First-principles data

- KTl2TaO4 (space group Cm), -1.5% biaxial strain in the (001) plane: optB86b-vdW theoretical band gap 3.0 eV